Calculated properties

amorphous InGaZnO4, Zn atom (neighbours O at 1.93, 1.95, 1.97 and 2.11 Å; nearest metal Ga at 2.87 Å; 2.52 Å from the defect) at interstitial H (charge +1; as a hydroxyl; nearest metals Zn at 2.5 Å, Zn at 2.5 Å, In at 2.6 Å, In at 2.8 Å and In at 3.1 Å) by LAK ΔSCF on r2SCAN geometries (remark: not checked against measurements; a learned potential made the glass; includes a lasting rearrangement of the glass; without the cell's charged background, about 0.2 eV higher per unit of positive charge) => core-level Zn 2p binding-energy shift (relative to its element's mean in the defect-free film) 0.05 eV